Simulation summary

Formula & Case & Functional & Remark & Result \\
\hline
a-SiO2 (4.1 Si-CH3/nm²) & etch step (*O)3Si(CH3) + H2O(g) → (*O)2Si(CH3)(OH) + *OH (H2O breaking the Si-O back bond), Si center with bond distances of 1.61, 1.64 and 1.66 Å to O and 1.84 Å to C before reaction, 1.66 Å bond cleaved, 1.45 nm² simulation cell & HSE06-D3(BJ)//r2SCAN+rVV10 with a CCSD(T) cluster correction & not checked against measurements; one patch of a glass that a learned potential made; one site of one small amorphous model & energy of adsorption before reaction (negative = favourable) -0.38 eV \\
adsorbate-free Si(001)-(2×1) & reaction Ga(C2H5)3(g) → Ga(C2H5)2* + C2H5* (dissociative adsorption; the two halves go to facing atoms of two dimer rows) at whichever two nearby dimer atoms give the lowest path (bare Si and bare Si), 2.36 nm² surface cell & rev-vdW-DF2//r2SCAN+rVV10 & not checked against measurements & ΔE_ads before reaction (negative if bound) -1.14 eV; best-site reaction energy, separated reactants to product (best of the sites found) -3.02 eV \\